Simulation summary

At the r2SCAN+D3(BJ)-ATM level, Y5In3 (C2/c) (remark: doubtful: the average over energy may be far from the value at the Fermi level itself, and can even change the other way) shows a density of states within about 0.4 eV of the Fermi level of 0.785 states/eV per atom. At the GGA-PBEsol level, W substituting for Sc (WSc) (site 2 of 2) in Sc4ZnC2Bi (P-6m2) (substitution level 1/16) shows a density of states within about 0.4 eV of the Fermi level of 0.581 states/eV per atom. According to r2SCAN+SOC, a PdAu3Cu2In3(10-10) slab (P-62m) (19.8 Å thick layer) (remark: doubtful) has a density of states within about 0.2 eV of the Fermi level of 0.320 states/eV per atom. At the r2SCAN+D3(BJ)-ATM level, a neutral S vacancy (site 1 of 3) in a sheet of Bi5SbS3Te6 (30-atom cell) (remark: doubtful: the cells may differ in a second way, such as a distortion that only some of them made, so their differences needn't come from the stated change) shows an ionization potential of 5.03 eV. At the r2SCAN-L level, TiV3O8 (Immm) shows a net magnetic moment of 0.25 μB per atom. At the r²SCAN level, AlIn3AsSb3 (Cm) shows a mean electron effective mass of 0.03 electron masses. At the GGA-PBEsol level, LaLu3Te2SeS (Pm) shows a density of states within about 0.4 eV of the Fermi level of 0.401 states/eV per atom, a shear modulus (Hill average) of 34.99 GPa, a Young's modulus (Hill average) of 91.32 GPa, a highest zone-centre vibration of the computed cell of 322.0 cm⁻¹, an energy of mixing from La4Te2SeS and Lu4Te2SeS in the P2/m structure of 9.942 meV/atom and a Poisson's ratio (Hill average) of 0.305. According to rev-vdW-DF2, a La2RhAs2(10-10) slab (P63/mmc) (11.0 Å thick layer) has a density of states within about 0.2 eV of the Fermi level of 0.607 states/eV per atom. At the GGA-PBEsol level, Ni substituting for Cu (NiCu) (4-fold site) in Cu5ZnO8 (I-4m2) (substitution level 1/10) (remark: doubtful) shows a density of states within about 0.4 eV of the Fermi level of 0.650 states/eV per atom, a spin polarisation near the Fermi level of 13.32 %, a net spin moment of the cell of 9.852 μB and a largest spin moment on one atom of 1.010 μB. According to DFT-LDA, the (010) surface of CsZnInP2 (C2/m) (8.3 Å film) (remark: doubtful: it includes the strain energy of another functional's geometry) has a surface energy of 0.62 J/m². At the PET-MAD-S 1.6 (machine-learned potential) level, the (010) surface of Mg2GaGe (P21/m) (6.0 Å film) shows a surface energy of 0.81 J/m². At the HSE level, Rh substituting for Sn (RhSn) in zeta′-Au5Sn (Rh doping level: 25%) shows a density of states within about 0.4 eV of the Fermi level of 0.303 states/eV per atom. At the GGA-PBEsol level, Sr2PtZn (P21/m) shows a formation energy of -0.55 eV per atom. According to HSE, a neutral Au-on-Bi antisite (AuBi) in AuAgBiSe3 (P21/m) (24 atoms/cell) has a density of states within about 0.4 eV of the Fermi level of 0.382 states/eV per atom. According to r²SCAN, La5Au (P4/mmm) has a lattice constant a of 3.825 Å, a lattice constant c of 13.66 Å, a density of 7.410 g/cm³, a mean distance to the nearest neighbour of 3.469 Å and a shortest distance between two atoms of 3.243 Å. At the r²SCAN level, a neutral Ge vacancy (site 1 of 2) in GeSi2 (P2/m) (48-atom cell, Ge-rich) shows a formation energy of 3.80 eV.